Calculated properties

crystal, space group, method, net spin moment [μB per atom], experimental value
Ca2CoTaO6, P21/m, r²SCAN+U, 0.00, -
CrNi2Rh3, Cmmm, r2SCAN meta-GGA, 0.09, -
V12CrSi3, Pmmm, r2SCAN meta-GGA, 0.06, -
La12Al5Sn, Immm, r2SCAN meta-GGA, 0.05, -
glaserite-type Rb1.5Na0.5RuO4, -, r2SCAN meta-GGA, 0.00, -
Ba12PtAu5, C2/m, r²SCAN+rVV10, 0.06, -
Rb3Na2UF9, P-3m1, r²SCAN+U, 0.13, -
K3PuF6, P21/c, r2SCAN meta-GGA, 0.50, -
KAg3VTe4, R3m, r²SCAN+rVV10, 0.11, -
CeSi5, Immm, r2SCAN meta-GGA, 0.04, -
CaLa2Y, R3m, r2SCAN meta-GGA, 0.00, -
Cr2GeN, Cmcm, r2SCAN meta-GGA, 0.00, -
AgMo6Br13, P-1, r²SCAN+U+rVV10, 0.00, -
Zr3RhCu2, P4/mmm, r2SCAN meta-GGA, 0.14, -
TiNi9As2, P4/mmm, r2SCAN meta-GGA, 0.07, -
Ag3MnS4, I-42m, r2SCAN meta-GGA, 0.25, -
CsRbNpF6, P-31c, r2SCAN meta-GGA, 0.00, -
EuTl3, P63/mmc, r2SCAN meta-GGA, 0.00, -
TiCr, P21/m, r2SCAN meta-GGA, 0.00, -
Zr2Fe3Ni, P63/mmc, r2SCAN meta-GGA, 0.00, -
Mn2FeO4, C2/m, r²SCAN+U, 0.57, Mn2FeO4 (spinel): saturation moment per atom 0.221 μB
LaNpN2Te, Cmcm, r2SCAN meta-GGA, 0.40, -
HfVAu4, P4/mmm, r2SCAN meta-GGA, 0.00, -
Fe7RhN2, Fm-3m, r2SCAN meta-GGA, 2.01, -